Calculated properties

We ran LDA on Ga2AlSbAs2 (space group Cm) and found that its calculated smallest direct gap is 0.617 eV.

We ran B3PW91 on NiAs-type BaO (+2% (10-10) biaxial strain) and found that its calculated smallest direct gap is 4.231 eV. When unstrained BaO (NaCl type, Fm-3m) is measured, the smallest direct gap is 3.98 eV (single crystal, 2 K, direct gap at X point).

We ran HSEsol on Hg3S2Se (space group Cmc21) (on the lattice of Cd3S2Se) and found that its calculated smallest direct gap is 0.218 eV.

We ran r²SCANh on RbNbSe3 (space group Cmc21) (+2% biaxial strain in the (001) plane) and found that its calculated smallest direct gap is 0.621 eV.

We ran DSH on SrCaAsBr (space group R3m) and found that its calculated smallest direct gap is 2.500 eV.

When Ba3SrNb2O9 (barium strontium niobium oxide) (space group P-3m1) (uniaxially strained by +3% along [11-20], zero transverse strain) is calculated with LDA, the calculated smallest direct gap is 2.876 eV.

When Pb5SnTe6 (lead tin telluride) (space group C2/m) (+0.75% (100) biaxial strain) is calculated with HISS, the calculated smallest direct gap is 0.977 eV, the energy relative to the unstrained cell is 0.763 meV/atom and the mean in-plane stress, positive in tension is 0.492 GPa.

We ran revPBE0 on InGa3P4 (indium gallium phosphide) (space group Pm) and found that its calculated smallest direct gap is 2.580 eV.